Calculations on Mg on Al's site in Al2Ge2O7 [C2/c] with r2SCAN with HSE06 band edges yield a zero phonon line (electron capture at charge 0) of 4.26 eV, a relaxation energy (electron capture at charge 0) of 1.17 eV, a mean phonon energy (electron capture at charge 0) of 71 meV, a lower bound on the Huang Rhys factor (electron capture at charge 0) of 16.5, a classical barrier to nonradiative capture (electron capture at charge 0) of 2.05 eV and an emission peak if radiative (electron capture at charge 0) of 3.09 eV.